DFT results

According to HSE06 on r2SCAN+rVV10 geometries, Pbca HfO₂ doped with 6.25% Sn on the cation sublattice plus 3.12% uncompensated vacancies on the O sublattice (fully relaxed, single Hf₃₀Sn₂O₆₂ SQS) (remark: not checked against measurements) has a ΔE relative to the polar Pca2_1 phase of -6.8 meV per formula unit.

According to r2SCAN+rVV10, antipolar Pbca-HfO₂ with 6.25% of the host cations replaced by indium and 6.25% by tantalum (fully relaxed, single Hf₂₈In₂Ta₂O₆₄ SQS) (remark: not checked against measurements) has a ΔE relative to the polar Pca2_1 phase of -17.8 meV per formula unit.

According to r2SCAN+rVV10, Al/Ti co-doped HfO₂ (6.25/3.12 cat.%, antipolar o-phase, Pbca) with 1.56% of its O sites vacant for charge balance (fully relaxed, single Hf₂₉Al₂TiO₆₃ SQS) (remark: not checked against measurements) has a ΔE relative to the polar Pca2_1 phase of -9.5 meV per formula unit.

At the DFT-LDA level, the non-polar Pbcn phase of HfO₂ with 6.25% of the cations replaced by Sn (fully relaxed, single Hf₃₀Sn₂O₆₄ SQS) (remark: not checked against measurements) shows a ΔE relative to the polar Pca2_1 phase of 98.6 meV per formula unit.

At the GGA-PBEsol level, Ge-doped monoclinic ZrO₂ (P21/c) with 3.12% of cation sites doped and uncompensated O vacancies on 1.56% of O sites (fully relaxed, single Zr₃₁GeO₆₃ SQS) (remark: not checked against measurements) shows a ΔE relative to the polar Pca2_1 phase of -41.4 meV per formula unit.

According to r²SCAN, (Lu,Ta)-codoped HfO₂ in the non-polar Pbcn phase, with Lu on 6.25% and Ta on 6.25% of cation sites (fully relaxed, single Hf₂₈Lu₂Ta₂O₆₄ SQS) (remark: not checked against measurements) has a ΔE relative to the polar Pca2_1 phase of 15.0 meV per formula unit.

At the HSE06 on r2SCAN+rVV10 geometries level, tetragonal (P42/nmc) Hf0.5Zr0.5O2 with Y on 12.5% of the cation sites and Ta on 12.5% of the cation sites (stress-free, one quasi-random Hf12Zr12Y4Ta4O64 cell) (remark: the same calculation in r2SCAN+rVV10 missed its lab check) shows a ΔE relative to the polar Pca2_1 phase of 4.0 meV per formula unit.

At the r2SCAN+rVV10 level, monoclinic ZrO₂, space group P21/c, doped with calcium (3.12% of cation sites) and containing 1.56% compensating oxygen vacancies (fully relaxed, single Zr₃₁CaO₆₃ SQS) (remark: not checked against measurements) shows a ΔE relative to the polar Pca2_1 phase of -28.9 meV per formula unit.

According to HSE06 on r2SCAN+rVV10 geometries, the nonpolar Pbcn phase of HfO₂ with 3.12% of the cations replaced by La, 3.12% by Sc and 1.56% of the O atoms removed for charge neutrality (fully relaxed, single Hf₃₀LaScO₆₃ SQS) (remark: not checked against measurements) has a ΔE relative to the polar Pca2_1 phase of 13.3 meV per formula unit.

According to GGA-PBEsol, Te-doped tetragonal HfO₂ (P42/nmc) with 12.5% of the cation sites substituted (fully relaxed, single Hf₂₈Te₄O₆₄ SQS) (remark: the same calculation in r2SCAN+rVV10 missed its lab check; the tetragonal cell is distorted, and is tetragonal only on average) has a ΔE relative to the polar Pca2_1 phase of 69.7 meV per formula unit.

At the HSE06 on r2SCAN+rVV10 geometries level, tetragonal Hf₀.₅Zr₀.₅O₂ in P42/nmc with La at 6.25% and Al at 6.25% of the cation sites and O vacancies at 3.12% of the O sites for charge neutrality (fully relaxed, single Hf₁₄Zr₁₄La₂Al₂O₆₂ SQS) (remark: the same calculation in r2SCAN+rVV10 missed its lab check; the polar phase is strongly distorted; the tetragonal cell is distorted, and is tetragonal only on average) shows a ΔE relative to the polar Pca2_1 phase of -32.3 meV per formula unit.

According to HSE06 on r2SCAN+rVV10 geometries, (Ca, Nb) co-doped monoclinic Hf₀.₅Zr₀.₅O₂ (P21/c) with 6.25% Ca and 12.5% Nb on the cation sites (fully relaxed, single Hf₁₃Zr₁₃Nb₄Ca₂O₆₄ SQS) (remark: not checked against measurements) has a ΔE relative to the polar Pca2_1 phase of -79.2 meV per formula unit.

According to r2SCAN+rVV10, monoclinic Hf₀.₅Zr₀.₅O₂ of space group P21/c doped with La (3.12% of cation sites) and Y (3.12% of cation sites), compensated by vacancies on 1.56% of O sites (fully relaxed, single Hf₁₅Zr₁₅LaYO₆₃ SQS) (remark: not checked against measurements) has a ΔE relative to the polar Pca2_1 phase of -20.4 meV per formula unit.

According to DFT-LDA, antipolar orthorhombic HfO₂ (space group Pbca) with substitutional yttrium at 6.25% of cation sites, charge-compensating vacancies at 1.56% of O sites and uncompensated vacancies at another 1.56% of O sites (fully relaxed, single Hf₃₀Y₂O₆₂ SQS) (remark: not checked against measurements) has a ΔE relative to the polar Pca2_1 phase of -5.8 meV per formula unit.

At the GGA-PBEsol level, Te-substituted HfO₂ (monoclinic, P21/c) with a Te cation fraction of 3.12% (fully relaxed, single Hf₃₁TeO₆₄ SQS) (remark: not checked against measurements) shows a ΔE relative to the polar Pca2_1 phase of -61.7 meV per formula unit.

According to HSE06 on r2SCAN+rVV10 geometries, Ti-doped tetragonal HfO₂ (P42/nmc) with 12.5% of the cation sites substituted (fully relaxed, single Hf₂₈Ti₄O₆₄ SQS) (remark: the same calculation in r2SCAN+rVV10 missed its lab check; the tetragonal cell is distorted, and is tetragonal only on average) has a ΔE relative to the polar Pca2_1 phase of 24.9 meV per formula unit.